First-principles data

| Compound | Theory | Remark | Thermochemical threshold E_th(0 K) [eV] |
|---|---|---|---|
| the gas-phase dissociative electron attachment e⁻ + CoF(NH2) → CoF⁻ + NH2 | r2SCAN-D4//ωB97X-D3(BJ) | not checked against measurements; an electronic state is unsure | 2.05 |